Relaxed structures from a DFT study of these cases:
- the reaction La(acnac)* + Hacnac(g) → La(acnac)2* + H* (on O) (acnac = 4-iminopent-2-en-2-olate) at a top La atom (originally bonded to 6 O) on bare hexagonal La2O3(0001)
- a top La atom (originally bonded to 6 O) carrying 1 acnac (the surface has 1 H on its O atoms; acnac = 4-iminopent-2-en-2-olate) on bare hexagonal La2O3(0001)
- a top La atom (originally bonded to 6 O) carrying 2 acnac (the surface has 2 H on its O atoms; acnac = 4-iminopent-2-en-2-olate) on bare hexagonal La2O3(0001)

They can include metastable forms and reference structures, such as a clean host or a free molecule. Learned potentials proposed many of the starting structures, and made any amorphous part.

A slab (C10H18La36N2O56), relaxed in r2SCAN+rVV10 with the first 45 atoms held:
122
Lattice="11.7859 0 0 -5.893 10.2069 0 0 0 30" pbc="T T F"
O 1.963 1.134 6
O 5.891 1.134 6
O 9.82 1.134 6
O -0.001 4.536 6
O 3.927 4.536 6
O 7.856 4.536 6
O -1.966 7.938 6
O 1.963 7.938 6
O 5.891 7.938 6
La -0.001 2.267 6.603
La 3.928 2.267 6.603
La 7.856 2.267 6.603
La -1.965 5.67 6.603
La 1.963 5.67 6.603
La 5.892 5.67 6.603
La -3.93 9.072 6.603
La -0.001 9.072 6.603
La 3.928 9.072 6.603
O 3.926 0 8.106
O 7.855 0 8.106
O 11.784 0 8.106
O 1.962 3.402 8.106
O 5.891 3.402 8.106
O 9.819 3.402 8.106
O -0.002 6.805 8.106
O 3.926 6.805 8.106
O 7.855 6.805 8.106
La 1.96 1.131 9.585
La 5.888 1.131 9.585
La 9.817 1.131 9.585
La -0.005 4.533 9.585
La 3.924 4.533 9.585
La 7.853 4.533 9.585
La -1.969 7.936 9.585
La 1.96 7.936 9.585
La 5.888 7.936 9.585
O -0.004 2.265 10.241
O 3.924 2.265 10.241
O 7.853 2.265 10.241
O -1.968 5.668 10.241
O 1.96 5.668 10.241
O 5.889 5.668 10.241
O -3.933 9.07 10.241
O -0.004 9.07 10.241
O 3.924 9.07 10.241
O 1.945 1.108 11.941
O 5.904 1.038 12.015
O 9.832 1.216 11.997
O 0.03 4.524 12.02
O -1.952 7.963 12
O 5.899 7.957 12.044
O 7.789 4.506 12.143
O 1.933 7.937 12.153
O 3.926 4.603 12.363
La 3.913 2.176 12.691
La 7.814 2.208 12.665
La 0.055 2.259 12.677
La -1.981 5.681 12.654
La -3.907 9.074 12.684
La 3.942 9.157 12.726
La 1.872 5.693 12.79
La 5.932 5.764 12.786
La -0.046 9.03 12.783
O 3.67 0.08 14.126
O -0.312 6.519 14.124
O 1.992 3.037 14.248
O -3.711 6.916 14.159
O -0.034 0.293 14.339
O 8.215 0.26 14.336
O 5.874 2.911 14.257
O -1.858 3.428 14.409
O 4.031 7.635 14.497
O 5.843 5.52 15.288
O 0.066 9.043 15.336
O 2.071 5.657 15.426
La 3.93 4.262 15.563
La 7.914 4.493 15.646
La 2.024 1.043 15.708
La 9.848 1.283 15.665
La -0.064 4.769 15.725
La -1.995 7.895 15.653
La 5.995 1.138 15.766
La 2.132 8 15.9
La 5.918 7.799 15.961
O -2.076 5.667 16.447
O -3.885 9.029 16.38
O 3.969 2.149 16.495
O 7.925 2.341 16.539
O 0.096 2.443 16.853
O 4.166 9.393 16.93
O 4.122 6.665 17.542
O 0.443 6.842 17.485
H 0.056 2.393 17.814
N 7.046 6.287 17.893
H 3.986 9.2 17.856
N 1.407 9.643 17.939
H 7.754 0.351 17.985
H 2.064 5.103 17.959
H 8.04 6.433 18.069
C 4.123 5.613 18.272
C -0.249 7.18 18.512
C 5.241 4.866 18.639
C 6.607 5.266 18.585
H -1.451 5.432 18.583
C 0.344 9.637 18.705
H 4.948 1.138 18.824
H 7.871 3.557 18.759
C 2.783 5.141 18.782
C -0.444 8.48 18.972
H 5.038 3.98 19.227
H 2.841 4.179 19.288
C -0.873 6.046 19.278
C 5.787 0.704 19.385
H 6.591 1.441 19.407
C 7.559 4.406 19.382
H 2.393 5.896 19.472
H 8.448 4.964 19.666
H -0.067 5.432 19.693
H -1.169 8.59 19.769
H -1.503 6.387 20.099
H 7.085 4.002 20.277
H 5.433 0.52 20.4

A slab (C10H18La36N2O56), relaxed in r2SCAN+rVV10 with the first 45 atoms held:
122
Lattice="11.7859 0 0 -5.893 10.2069 0 0 0 30" pbc="T T F"
O 1.963 1.134 6
O 5.891 1.134 6
O 9.82 1.134 6
O -0.001 4.536 6
O 3.927 4.536 6
O 7.856 4.536 6
O -1.966 7.938 6
O 1.963 7.938 6
O 5.891 7.938 6
La -0.001 2.267 6.603
La 3.928 2.267 6.603
La 7.856 2.267 6.603
La -1.965 5.67 6.603
La 1.963 5.67 6.603
La 5.892 5.67 6.603
La -3.93 9.072 6.603
La -0.001 9.072 6.603
La 3.928 9.072 6.603
O 3.926 0 8.106
O 7.855 0 8.106
O 11.784 0 8.106
O 1.962 3.402 8.106
O 5.891 3.402 8.106
O 9.819 3.402 8.106
O -0.002 6.805 8.106
O 3.926 6.805 8.106
O 7.855 6.805 8.106
La 1.96 1.131 9.585
La 5.888 1.131 9.585
La 9.817 1.131 9.585
La -0.005 4.533 9.585
La 3.924 4.533 9.585
La 7.853 4.533 9.585
La -1.969 7.936 9.585
La 1.96 7.936 9.585
La 5.888 7.936 9.585
O -0.004 2.265 10.241
O 3.924 2.265 10.241
O 7.853 2.265 10.241
O -1.968 5.668 10.241
O 1.96 5.668 10.241
O 5.889 5.668 10.241
O -3.933 9.07 10.241
O -0.004 9.07 10.241
O 3.924 9.07 10.241
O 1.961 1.166 11.944
O 5.833 1.114 12.033
O 9.834 1.109 11.999
O 0.026 4.516 12.03
O 3.981 4.462 12.006
O 5.78 7.951 12.02
O 7.875 4.618 12.125
O 1.977 7.958 12.138
O -1.899 7.889 12.38
La -0.005 2.245 12.688
La 3.88 2.225 12.667
La 7.862 2.276 12.668
La 2.025 5.613 12.737
La 5.856 5.705 12.669
La -4.026 9.121 12.699
La -1.888 5.577 12.753
La 0.08 9.134 12.793
La 3.902 9.135 12.772
O 7.755 0.407 14.095
O 0.195 0.174 14.163
O 9.839 3.158 14.167
O 2.101 3.301 14.291
O 5.961 3.397 14.344
O 4.025 6.382 14.346
O 7.422 7.141 14.332
O -2.44 10.191 14.266
O 0.619 6.359 14.461
O -2.079 5.793 15.243
O -0.088 9.015 15.44
O 3.821 9.031 15.35
La -2.137 8.042 15.509
La 9.806 1.186 15.646
La 7.779 4.52 15.649
La 1.93 1.256 15.702
La 4.055 4.346 15.721
La 5.707 7.768 15.728
La 6.078 1.136 15.782
La -0.15 4.571 15.915
La 1.892 7.776 15.909
O 4.048 2.127 16.414
O -0.057 2.269 16.402
O 7.929 2.392 16.459
O 5.903 5.571 16.583
O -4.063 9.083 16.813
O 2.079 5.314 16.879
O -0.269 6.755 17.485
O 1.771 9.804 17.519
H 2.021 5.508 17.82
H -3.985 8.969 17.766
N -2.018 4.399 17.879
N 3.689 7.531 17.939
H 9.387 3.463 18.023
H 4.227 6.664 18.001
H -0.604 9.32 18.043
C -1.121 7.252 18.302
C 8.306 0.01 18.545
H 7.487 1.965 18.594
C -2.659 5.268 18.618
C -2.306 6.646 18.717
H 7.028 4.909 18.799
C 4.192 8.422 18.759
C -0.81 8.62 18.857
C 3.619 9.696 19.02
H 6.009 7.297 19.077
C 7.676 1.15 19.297
C 7.924 4.848 19.43
H -2.914 7.23 19.397
H 0.121 8.56 19.427
H -1.6 9.009 19.497
C 5.424 8.078 19.57
H 6.711 0.812 19.688
H 6.048 8.957 19.738
H 9.975 0.045 19.827
H 8.025 3.82 19.772
H 8.286 1.496 20.131
H 7.767 5.498 20.291
H 5.128 7.698 20.552

A slab (C10H18La36N2O56), relaxed in r2SCAN+rVV10 with the first 45 atoms held:
122
Lattice="11.7859 0 0 -5.893 10.2069 0 0 0 30" pbc="T T F"
O 1.963 1.134 6
O 5.891 1.134 6
O 9.82 1.134 6
O -0.001 4.536 6
O 3.927 4.536 6
O 7.856 4.536 6
O -1.966 7.938 6
O 1.963 7.938 6
O 5.891 7.938 6
La -0.001 2.267 6.603
La 3.928 2.267 6.603
La 7.856 2.267 6.603
La -1.965 5.67 6.603
La 1.963 5.67 6.603
La 5.892 5.67 6.603
La -3.93 9.072 6.603
La -0.001 9.072 6.603
La 3.928 9.072 6.603
O 3.926 0 8.106
O 7.855 0 8.106
O 11.784 0 8.106
O 1.962 3.402 8.106
O 5.891 3.402 8.106
O 9.819 3.402 8.106
O -0.002 6.805 8.106
O 3.926 6.805 8.106
O 7.855 6.805 8.106
La 1.96 1.131 9.585
La 5.888 1.131 9.585
La 9.817 1.131 9.585
La -0.005 4.533 9.585
La 3.924 4.533 9.585
La 7.853 4.533 9.585
La -1.969 7.936 9.585
La 1.96 7.936 9.585
La 5.888 7.936 9.585
O -0.004 2.265 10.241
O 3.924 2.265 10.241
O 7.853 2.265 10.241
O -1.968 5.668 10.241
O 1.96 5.668 10.241
O 5.889 5.668 10.241
O -3.933 9.07 10.241
O -0.004 9.07 10.241
O 3.924 9.07 10.241
O 1.911 1.163 11.949
O 9.872 1.13 12.003
O 0.011 4.497 12.043
O 7.82 4.517 12.024
O 5.913 7.941 11.981
O -1.969 7.97 12.033
O 3.907 4.562 12.081
O 5.895 1.099 12.202
O 1.958 7.902 12.186
La 0.011 2.27 12.711
La 3.857 2.256 12.694
La 7.918 2.251 12.671
La -1.979 5.65 12.66
La 5.884 5.687 12.679
La -3.929 9.127 12.682
La 3.966 9.076 12.694
La 1.924 5.618 12.784
La -0.023 9.019 12.779
O 8.211 0.09 14.222
O 3.504 0.197 14.205
O 2.047 3.203 14.173
O 9.684 3.418 14.167
O -0.444 6.598 14.183
O 5.944 3.514 14.331
O 4.451 6.871 14.335
O 5.94 10.071 14.265
O -3.89 6.943 14.363
O 2.012 5.845 15.235
O -0.055 9.151 15.307
La 5.925 1.275 15.58
La 9.832 1.125 15.722
La 7.95 4.441 15.653
La -1.911 7.79 15.674
La 5.92 8.051 15.665
La 2.045 1.373 15.767
La 3.901 4.634 15.806
La 0.033 4.664 15.815
La 1.994 8.115 15.861
O -0.069 2.334 16.152
O 4.093 2.308 16.394
O 7.872 2.27 16.434
O -2.037 5.587 16.437
O 4.05 9.1 16.509
O 6.077 5.69 16.757
O -3.824 9.172 16.832
O 2.033 3.932 17.376
O 0.326 6.97 17.453
H 5.831 5.73 17.688
H -3.741 9.134 17.791
N 1.254 9.766 17.849
H 7.612 0.469 17.887
N 3.525 6.364 17.9
H 3.855 7.334 17.851
C -0.366 7.3 18.487
H -1.609 5.579 18.599
C 0.215 9.767 18.641
C 2.049 3.865 18.662
H 4.904 1.328 18.764
H 0.572 2.325 18.756
C -0.575 8.609 18.925
H 2.233 1.783 19.017
C 3.035 6.13 19.09
C 1.516 2.583 19.245
C 5.693 0.832 19.345
C -0.981 6.172 19.268
H 6.528 1.529 19.418
C 2.491 4.874 19.496
H -0.164 5.534 19.622
H -1.272 8.719 19.746
H 3.619 8.074 19.829
H -1.558 6.518 20.125
C 3.009 7.222 20.129
H 5.294 0.637 20.342
H 1.387 2.622 20.325
H 1.979 7.57 20.254
H 2.335 4.735 20.558
H 3.347 6.852 21.099

A slab (C10H18La36N2O56), relaxed in r2SCAN+rVV10 with the first 45 atoms held:
122
Lattice="11.7859 0 0 -5.893 10.2069 0 0 0 30" pbc="T T F"
O 1.963 1.134 6
O 5.891 1.134 6
O 9.82 1.134 6
O -0.001 4.536 6
O 3.927 4.536 6
O 7.856 4.536 6
O -1.966 7.938 6
O 1.963 7.938 6
O 5.891 7.938 6
La -0.001 2.267 6.603
La 3.928 2.267 6.603
La 7.856 2.267 6.603
La -1.965 5.67 6.603
La 1.963 5.67 6.603
La 5.892 5.67 6.603
La -3.93 9.072 6.603
La -0.001 9.072 6.603
La 3.928 9.072 6.603
O 3.926 0 8.106
O 7.855 0 8.106
O 11.784 0 8.106
O 1.962 3.402 8.106
O 5.891 3.402 8.106
O 9.819 3.402 8.106
O -0.002 6.805 8.106
O 3.926 6.805 8.106
O 7.855 6.805 8.106
La 1.96 1.131 9.585
La 5.888 1.131 9.585
La 9.817 1.131 9.585
La -0.005 4.533 9.585
La 3.924 4.533 9.585
La 7.853 4.533 9.585
La -1.969 7.936 9.585
La 1.96 7.936 9.585
La 5.888 7.936 9.585
O -0.004 2.265 10.241
O 3.924 2.265 10.241
O 7.853 2.265 10.241
O -1.968 5.668 10.241
O 1.96 5.668 10.241
O 5.889 5.668 10.241
O -3.933 9.07 10.241
O -0.004 9.07 10.241
O 3.924 9.07 10.241
O 1.962 1.167 11.945
O 5.832 1.113 12.033
O 9.833 1.109 12
O 0.026 4.517 12.033
O 3.981 4.462 12.006
O 5.78 7.95 12.02
O 7.875 4.617 12.122
O 1.976 7.959 12.137
O -1.898 7.889 12.368
La -0.005 2.244 12.688
La 3.881 2.226 12.666
La 7.861 2.276 12.669
La 2.025 5.614 12.738
La 5.857 5.704 12.669
La -4.026 9.12 12.698
La -1.891 5.58 12.751
La 0.078 9.133 12.792
La 3.902 9.135 12.772
O 7.754 0.409 14.099
O 0.194 0.171 14.159
O 9.836 3.156 14.172
O 2.102 3.302 14.289
O 5.965 3.395 14.345
O 4.03 6.38 14.344
O 7.427 7.144 14.33
O -2.437 10.183 14.267
O 0.622 6.362 14.462
O -2.076 5.795 15.241
O 3.819 9.029 15.352
La -2.136 8.043 15.512
O -0.086 9.015 15.451
La 9.807 1.185 15.647
La 1.932 1.256 15.701
La 4.059 4.348 15.718
La 7.784 4.52 15.656
La 5.709 7.768 15.726
La 6.08 1.136 15.785
La -0.149 4.569 15.907
La 1.892 7.774 15.916
O 4.047 2.127 16.411
O -0.053 2.265 16.4
O 7.928 2.387 16.468
O 5.907 5.57 16.575
O -4.06 9.081 16.816
O 2.08 5.31 16.877
O -0.278 6.743 17.487
O 1.775 9.793 17.539
H 2.027 5.496 17.82
H -3.991 8.975 17.77
N -2.013 4.378 17.864
N 3.696 7.519 17.933
H 9.401 3.437 18.005
H 4.232 6.65 17.995
H -0.637 9.305 18.041
C -1.126 7.23 18.311
C 8.331 0.005 18.551
H 7.52 1.963 18.61
C -2.642 5.231 18.632
C -2.3 6.611 18.741
C 4.214 8.412 18.743
H 7.23 4.283 18.899
C -0.826 8.605 18.859
H 6.044 7.3 19.019
C 3.653 9.69 19.006
C 7.718 1.149 19.311
H -2.906 7.186 19.43
H 0.11 8.559 19.42
C 8.004 4.76 19.506
C 5.455 8.062 19.537
H -1.616 8.986 19.504
H 6.76 0.814 19.721
H 6.072 8.943 19.724
H 10.024 0.041 19.802
H 8.345 1.498 20.131
H 7.546 5.576 20.063
H 8.369 4.017 20.217
H 5.17 7.652 20.51
